DFT results

compound, space group, system, method, remark, result
Cs₂Ca₂PAs, #99, -, r²SCAN, -, elastic constant C33 34.89 GPa; elastic constant C44 7.18 GPa; Poisson's ratio (Hill average) 0.274; longitudinal speed of sound in a polycrystal 3.368 km/s; transverse speed of sound in a polycrystal 1.879 km/s; elastic Debye temperature 188.4 K
SrNiSn₂Ge, #107, -, r²SCAN, -, elastic constant C33 121.0 GPa; elastic constant C44 37.87 GPa; Poisson's ratio (Hill average) 0.278; longitudinal speed of sound in a polycrystal 4.203 km/s; transverse speed of sound in a polycrystal 2.332 km/s; elastic Debye temperature 273.5 K
chalcopyrite BeCN₂, #122, -, HSE, -, elastic constant C33 616.3 GPa; elastic constant C44 413.8 GPa; Poisson's ratio (Hill average) 0.149; longitudinal speed of sound in a polycrystal 15.11 km/s; transverse speed of sound in a polycrystal 9.708 km/s; elastic Debye temperature 1744 K
Sc₄CSb₂, #139, -, r²SCAN, -, elastic constant C33 186.3 GPa; elastic constant C44 29.11 GPa; Poisson's ratio (Hill average) 0.258; longitudinal speed of sound in a polycrystal 5.475 km/s; transverse speed of sound in a polycrystal 3.125 km/s; elastic Debye temperature 375.1 K
LaNi₂TaO₆, #146, -, r²SCAN, -, elastic constant C33 192.8 GPa; elastic constant C44 59.38 GPa; largest spin moment on one atom 1.609 μB; Poisson's ratio (Hill average) 0.319; longitudinal speed of sound in a polycrystal 5.497 km/s; transverse speed of sound in a polycrystal 2.835 km/s
W₂RuPt, #123, on the lattice of W2RuNi, GGA-PBEsol, -, elastic constant C33 727.2 GPa; elastic constant C44 295.2 GPa; Poisson's ratio (Hill average) 0.285; longitudinal speed of sound in a polycrystal 6.187 km/s; transverse speed of sound in a polycrystal 3.390 km/s; elastic Debye temperature 469.7 K
CsCd₄Bi₃, #123, -, GGA-PBEsol, doubtful: it relaxed to a cell whose proportions differ from the given one's by over 8%, elastic constant C33 29.16 GPa; elastic constant C44 5.35 GPa; Poisson's ratio (Hill average) 0.411; longitudinal speed of sound in a polycrystal 2.128 km/s; transverse speed of sound in a polycrystal 0.827 km/s; elastic Debye temperature 87.57 K
Ti₃Fe₂Pd, #123, -, r²SCAN, -, elastic constant C33 297.3 GPa; elastic constant C44 68.46 GPa; Poisson's ratio (Hill average) 0.314; longitudinal speed of sound in a polycrystal 6.354 km/s; transverse speed of sound in a polycrystal 3.306 km/s; elastic Debye temperature 460.7 K
RbKZrCl₆, #82, -, GGA-PBEsol, -, elastic constant C33 16.16 GPa; elastic constant C44 3.41 GPa; Poisson's ratio (Hill average) 0.326; longitudinal speed of sound in a polycrystal 2.425 km/s; transverse speed of sound in a polycrystal 1.232 km/s; elastic Debye temperature 134.5 K
Ba₄Mg₃Al, #123, -, r²SCAN, -, elastic constant C33 25.66 GPa; elastic constant C44 19.56 GPa; Poisson's ratio (Hill average) 0.223; longitudinal speed of sound in a polycrystal 3.227 km/s; transverse speed of sound in a polycrystal 1.928 km/s; elastic Debye temperature 185.3 K
ScRh₂Ga₄, #166, -, GGA-PBEsol, -, elastic constant C33 224.3 GPa; elastic constant C44 27.54 GPa; Poisson's ratio (Hill average) 0.371; longitudinal speed of sound in a polycrystal 4.811 km/s; transverse speed of sound in a polycrystal 2.177 km/s; elastic Debye temperature 291.9 K
Cs₂N₃I, #127, -, r²SCAN, -, elastic constant C33 23.62 GPa; elastic constant C44 8.39 GPa; Poisson's ratio (Hill average) 0.267; longitudinal speed of sound in a polycrystal 2.570 km/s; transverse speed of sound in a polycrystal 1.450 km/s; elastic Debye temperature 153.6 K
Ca₂PdAu₃Cd₂, #156, on the lattice of Ca2PdAu3In2, GGA-PBEsol, -, elastic constant C33 106.0 GPa; elastic constant C44 25.52 GPa; Poisson's ratio (Hill average) 0.360; longitudinal speed of sound in a polycrystal 3.328 km/s; transverse speed of sound in a polycrystal 1.555 km/s; elastic Debye temperature 188.3 K
Tl₂S (dithallium sulfide), #164, on the lattice of Tl2Se, DFT-LDA, doubtful: it relaxed to a cell whose proportions differ from the given one's by over 8%, elastic constant C33 20.02 GPa; elastic constant C44 19.00 GPa; Poisson's ratio (Hill average) 0.263; longitudinal speed of sound in a polycrystal 2.090 km/s; transverse speed of sound in a polycrystal 1.186 km/s; elastic Debye temperature 127.1 K
Ti₄AlGeC₂, #187, -, HSE, -, elastic constant C33 321.4 GPa; elastic constant C44 131.6 GPa; Poisson's ratio (Hill average) 0.178; longitudinal speed of sound in a polycrystal 8.329 km/s; transverse speed of sound in a polycrystal 5.211 km/s; elastic Debye temperature 719.3 K
Ca₄S₃, #166, -, GGA-PBEsol, -, elastic constant C33 87.39 GPa; elastic constant C44 22.32 GPa; Poisson's ratio (Hill average) 0.256; longitudinal speed of sound in a polycrystal 5.830 km/s; transverse speed of sound in a polycrystal 3.338 km/s; elastic Debye temperature 376.9 K
Sc₂Ti₂BiSb, #107, -, r²SCAN, -, elastic constant C33 169.4 GPa; elastic constant C44 47.84 GPa; Poisson's ratio (Hill average) 0.275; longitudinal speed of sound in a polycrystal 4.830 km/s; transverse speed of sound in a polycrystal 2.690 km/s; elastic Debye temperature 320.6 K
Ti₃Ru₂Al, #123, on the lattice of Ti3Cu2Al, r²SCAN, -, elastic constant C33 201.8 GPa; elastic constant C44 68.51 GPa; Poisson's ratio (Hill average) 0.345; longitudinal speed of sound in a polycrystal 6.134 km/s; transverse speed of sound in a polycrystal 2.985 km/s; elastic Debye temperature 407.4 K
KLaCl4, P4/mmm, on the lattice of KLaBr4, GGA-PBEsol, -, elastic constant C33 20.49 GPa; elastic constant C44 4.42 GPa; Poisson's ratio (Hill average) 0.219
MgB₂GeN₄, #121, -, HSE, -, elastic constant C33 496.4 GPa; elastic constant C44 185.2 GPa; Poisson's ratio (Hill average) 0.247; longitudinal speed of sound in a polycrystal 10.47 km/s; transverse speed of sound in a polycrystal 6.068 km/s; elastic Debye temperature 986.6 K
BeCdSiO₄, #82, on the lattice of BeCdGeO4, GGA-PBEsol, -, elastic constant C33 100.4 GPa; elastic constant C44 64.75 GPa; Poisson's ratio (Hill average) 0.255; longitudinal speed of sound in a polycrystal 6.228 km/s; transverse speed of sound in a polycrystal 3.573 km/s; elastic Debye temperature 515.6 K
VWMn₄, #164, -, GGA-PBEsol, -, elastic constant C33 470.2 GPa; elastic constant C44 93.89 GPa; Poisson's ratio (Hill average) 0.342; longitudinal speed of sound in a polycrystal 6.396 km/s; transverse speed of sound in a polycrystal 3.135 km/s; elastic Debye temperature 461.7 K
Nb₅WCo₄, #123, -, r²SCAN, -, elastic constant C33 338.6 GPa; elastic constant C44 37.08 GPa; Poisson's ratio (Hill average) 0.407
ζ-V₄C₃, -, -, GGA-PBEsol, -, elastic constant C33 514.8 GPa; elastic constant C44 123.6 GPa; Poisson's ratio (Hill average) 0.253; longitudinal speed of sound in a polycrystal 9.098 km/s; transverse speed of sound in a polycrystal 5.230 km/s; elastic Debye temperature 815.6 K